Task: estimate the ωB97X-D3(BJ) result for the product complex (PC) for the ligand exchange MoCl₄(g) + GeH₄(g) → MoHCl₃(g) + GeH₃Cl(g) (triplet).
Answer: entropy at 298 K and 1 bar relative to the separated reactants -119.7 J/(mol K), total Hirshfeld charge on the first reactant's atoms -0.15 e and net spin population on the first reactant's atoms 1.99

Q: What does ωB97X-D3(BJ) give for the post-reaction complex of the gas-phase protolysis Nb(N(CH₃)₂)5 + H₂O₂ → Nb(N(CH₃)₂)4(OOH) + HN(CH₃)₂ (singlet)?
A: The entropy at 298 K and 1 bar relative to the separated reactants is -153.9 J/(mol K), the N-H distance (additional bond between the two reactants) is 1.60 Å, the N-H Mayer bond order (additional bond between the two reactants) is 0.17 and the total Hirshfeld charge on the first reactant's atoms is 0.15 e.

Q: What does ωB97X-D3(BJ) give for the reactant complex of the gas-phase protolysis HfCl2F2 + HF → HfClF3 + HCl (singlet)?
A: The entropy at 298 K and 1 bar relative to the separated reactants is -119.2 J/(mol K) and the total Hirshfeld charge on the first reactant's atoms is -0.14 e.

Task: estimate the ωB97X-D3(BJ) result for the product complex of the gas-phase protolysis ZrF3I + HI → ZrF2I2 + HF (singlet).
Answer: entropy at 298 K and 1 bar relative to the separated reactants -123.8 J/(mol K) and total Hirshfeld charge on the first reactant's atoms -0.07 e